{"formula": "(110)-oriented CsCl-type AlIr surface", "case": "8.5 Å thick film", "xc": "r²SCAN", "electron work function [eV]": 5.16}
{"formula": "RbC8", "sg": "P6/mmm", "case": "(10-10) surface, 4.3 Å film", "xc": "LDA", "electron work function [eV]": 4.41}
{"formula": "PdAuSn8", "sg": "C222", "case": "(010) surface, 11.5 Å film", "xc": "PBEsol", "electron work function [eV]": 4.09}
{"formula": "(110)-oriented tantalum arsenide surface", "sg": "I4_1md", "case": "3.6 Å thick film", "xc": "HSE06", "electron work function [eV]": 4.44}
{"formula": "(100)-oriented orthorhombic copper diselenide surface", "case": "7.4 Å thick film", "xc": "optB88-vdW", "electron work function [eV]": 5.16}
{"formula": "(100)-oriented famatinite-type Cu3SbSe4 surface", "case": "14.1 Å thick film", "xc": "WC", "remark": "doubtful: the cell's symmetry or starting geometry may have kept it from a lower structure", "electron work function [eV]": 5.34}
{"formula": "(11-20)-oriented AlInN2 surface", "sg": "R-3m", "case": "4.6 Å thick film", "xc": "PBEsol", "electron work function [eV]": 4.53}
{"formula": "(101)-oriented Th3Si2 surface", "sg": "P4/mbm", "case": "3.6 Å thick film", "xc": "r²SCAN", "electron work function [eV]": 3.07}
{"formula": "(10-10)-oriented TiWN2 surface", "sg": "P-3m1", "case": "4.9 Å thick film", "xc": "PBEsol", "electron work function [eV]": 4.32}
{"formula": "(001)-oriented Ag2Sc surface", "sg": "I4/mmm", "case": "17.9 Å thick film", "xc": "LDA", "electron work function [eV]": 4.76}
{"formula": "In", "sg": "Im-3m", "case": "(111) surface, 6.6 Å film", "xc": "r²SCAN", "electron work function [eV]": 3.96, "measured": "In (phase not stated): work function 4.12 eV (polycrystal or average over low-index faces)"}
{"formula": "heazlewoodite (nickel subsulfide)", "case": "(10-11) surface plane, 4.1 Å thick film", "xc": "r²SCAN", "electron work function [eV]": 4.71}
{"formula": "NbSSe", "sg": "R3m", "case": "two-dimensional structure, 4L", "xc": "vdW-DF-cx", "remark": "doubtful", "electron work function [eV]": 5.87}
{"formula": "ScAu2In", "sg": "Fm-3m", "case": "(110) surface, 4.7 Å film", "xc": "r²SCAN", "electron work function [eV]": 4.19}
{"formula": "(111)-oriented fluorite-type lanthanum dihydride surface", "case": "9.7 Å thick film", "xc": "PBEsol", "electron work function [eV]": 2.68}
{"formula": "(010)-oriented Ba2Si3Ge surface", "sg": "Imm2", "case": "7.1 Å thick film", "xc": "PBEsol", "electron work function [eV]": 3.20}
{"formula": "Ni5Pd", "case": "(100)-oriented film, ≈8-Å-thick layer, film plane {110} in the underlying cubic frame, outermost Ni exchanged for Pt", "xc": "r²SCAN", "electron work function [eV]": 5.37}
{"formula": "(11-20)-oriented CuBi surface", "sg": "P6_3/mmc", "case": "4.4 Å thick film", "xc": "PBE", "electron work function [eV]": 4.03}
{"formula": "(110)-oriented B2 GaCo surface", "sg": "Pm-3m", "case": "12.2 Å thick film", "xc": "PBE", "electron work function [eV]": 4.82}
{"formula": "(100)-oriented PtRu3 surface", "sg": "Imm2", "case": "4.1 Å thick film", "xc": "PBE", "electron work function [eV]": 4.64}
{"formula": "(110)-oriented TaHfSi surface", "sg": "Fmmm", "case": "4.5 Å thick film", "xc": "PBE", "electron work function [eV]": 3.96}
{"formula": "HfNiSi2", "sg": "Pmn21", "case": "(100) surface, 3.8 Å film", "xc": "PBEsol", "electron work function [eV]": 4.47}
{"formula": "ScTaGaAl", "case": "(110) film, about 7 Å thick (on the ordered crystal's own axes), with In for the outermost Al", "xc": "PBEsol", "electron work function [eV]": 4.18}
{"formula": "(010)-oriented TaTiO4 surface", "sg": "Cmmm", "case": "6.7 Å thick film", "xc": "PBEsol", "electron work function [eV]": 4.02}